r2SCAN predicts that iron-cobalt-tantalum-tungsten glass (36 at.% Fe, 32 at.% Co, 20 at.% Ta and 12 at.% W) (remark: a learned potential made the glass) has a cv (harmonic, 100 K) of 0.156 kJ/(kg K), a cv (harmonic, 150 K) of 0.200 kJ/(kg K), a cv (harmonic, 200 K) of 0.222 kJ/(kg K), a cv (harmonic, 250 K) of 0.233 kJ/(kg K), a cv (harmonic, 300 K) of 0.240 kJ/(kg K) and a cv (harmonic, 400 K) of 0.247 kJ/(kg K). r²SCAN+rVV10 predicts that In25Sn9.6W2.2O63.2 glass (remark: a learned potential made the glass) has a cv (harmonic, 500 K) of 0.415 kJ/(kg K) and a cv (harmonic, 600 K) of 0.428 kJ/(kg K). r²SCAN+rVV10 gives Mg16.1Al15.3Hf9.9O58.8 glass (remark: a learned potential made the glass) a cv (harmonic, 100 K) of 0.170 kJ/(kg K), a cv (harmonic, 150 K) of 0.282 kJ/(kg K), a cv (harmonic, 200 K) of 0.375 kJ/(kg K), a cv (harmonic, 250 K) of 0.448 kJ/(kg K), a cv (harmonic, 300 K) of 0.504 kJ/(kg K) and a cv (harmonic, 400 K) of 0.576 kJ/(kg K). r2SCAN gives iron-nickel-boron glass (75 at.% Fe, 5 at.% Ni and 20 at.% B) (remark: a learned potential made the glass) a cv (harmonic, 100 K) of 0.231 kJ/(kg K), a cv (harmonic, 150 K) of 0.333 kJ/(kg K), a cv (harmonic, 200 K) of 0.394 kJ/(kg K), a cv (harmonic, 250 K) of 0.432 kJ/(kg K), a cv (harmonic, 300 K) of 0.457 kJ/(kg K) and a cv (harmonic, 400 K) of 0.486 kJ/(kg K). r²SCAN+rVV10 gives Al19.7Lu8Hf6.8Si3.4O62 glass (remark: a learned potential made the glass) a cv (harmonic, 100 K) of 0.151 kJ/(kg K), a cv (harmonic, 150 K) of 0.236 kJ/(kg K), a cv (harmonic, 200 K) of 0.308 kJ/(kg K), a cv (harmonic, 250 K) of 0.365 kJ/(kg K), a cv (harmonic, 300 K) of 0.409 kJ/(kg K) and a cv (harmonic, 400 K) of 0.469 kJ/(kg K). r²SCAN+rVV10 gives amorphous Si92H8 at 2.414 g/cm³ (remark: a learned potential made the glass) a cv (harmonic, 100 K) of 0.299 kJ/(kg K), a cv (harmonic, 150 K) of 0.462 kJ/(kg K), a cv (harmonic, 200 K) of 0.587 kJ/(kg K), a cv (harmonic, 250 K) of 0.677 kJ/(kg K), a cv (harmonic, 300 K) of 0.739 kJ/(kg K) and a cv (harmonic, 400 K) of 0.814 kJ/(kg K). r²SCAN+rVV10 gives C:H glass (74 at.% C and 26 at.% H, 2.630 g/cc) (remark: a learned potential made the glass; the glass is under strong stress) a cv (harmonic, 500 K) of 1.39 kJ/(kg K) and a cv (harmonic, 600 K) of 1.62 kJ/(kg K). r2SCAN gives iron-cobalt-boron glass (68 at.% Fe, 11 at.% Co and 21 at.% B) (remark: a learned potential made the glass) a cv (harmonic, 500 K) of 0.502 kJ/(kg K) and a cv (harmonic, 600 K) of 0.511 kJ/(kg K). r²SCAN+rVV10 gives In0.59Ga0.22Al0.19O1.5 glass (remark: a learned potential made the glass) a cv (harmonic, 500 K) of 0.494 kJ/(kg K) and a cv (harmonic, 600 K) of 0.511 kJ/(kg K). r²SCAN+rVV10 predicts that amorphous Si58Al42 oxynitride with 18% N (remark: a learned potential made the glass) has a cv (harmonic, 100 K) of 0.231 kJ/(kg K), a cv (harmonic, 150 K) of 0.392 kJ/(kg K), a cv (harmonic, 200 K) of 0.532 kJ/(kg K), a cv (harmonic, 250 K) of 0.649 kJ/(kg K), a cv (harmonic, 300 K) of 0.747 kJ/(kg K) and a cv (harmonic, 400 K) of 0.890 kJ/(kg K). r²SCAN+rVV10 predicts that Si24.3Y8.6Sr2.9O64.3 glass (remark: a learned potential made the glass) has a cv (harmonic, 500 K) of 0.751 kJ/(kg K) and a cv (harmonic, 600 K) of 0.792 kJ/(kg K). r²SCAN+rVV10 gives SiCN0.381 glass (2.716 g/cc) (remark: a learned potential made the glass) a cv (harmonic, 500 K) of 1.03 kJ/(kg K) and a cv (harmonic, 600 K) of 1.10 kJ/(kg K). r²SCAN+rVV10 predicts that Zr29.1Bi3Ti1.7O66.2 glass (remark: a learned potential made the glass) has a cv (harmonic, 500 K) of 0.506 kJ/(kg K) and a cv (harmonic, 600 K) of 0.523 kJ/(kg K). r²SCAN+rVV10 predicts that amorphous Zr50Al28Hf16Nb6 oxide (remark: a learned potential made the glass) has a cv (harmonic, 500 K) of 0.540 kJ/(kg K) and a cv (harmonic, 600 K) of 0.561 kJ/(kg K). r²SCAN+rVV10 gives Hf25.9Al14.6O31.6N28 glass (remark: a learned potential made the glass) a cv (harmonic, 500 K) of 0.368 kJ/(kg K) and a cv (harmonic, 600 K) of 0.382 kJ/(kg K). r²SCAN+rVV10 predicts that SiCN:H glass (13 at.% Si, 58 at.% C, 6 at.% N and 23 at.% H, 2.253 g/cc) (remark: a learned potential made the glass) has a cv (harmonic, 100 K) of 0.179 kJ/(kg K), a cv (harmonic, 150 K) of 0.344 kJ/(kg K), a cv (harmonic, 200 K) of 0.513 kJ/(kg K), a cv (harmonic, 250 K) of 0.677 kJ/(kg K), a cv (harmonic, 300 K) of 0.830 kJ/(kg K) and a cv (harmonic, 400 K) of 1.09 kJ/(kg K).